First-principles data

| Formula | Space group | Case | Theory | Volume that one added Al atom takes up [Å³] | Change of the cell's net moment with one Al atom added [μB] |
|---|---|---|---|---|---|
| HgCd4Te5 | R3m | interstitial Al | r2SCAN+rVV10 | 25.2 | 0.00 |
| monoclinic gadolinium disilicate | P21/c | Al_i center | r2SCAN | 41.8 | 0.10 |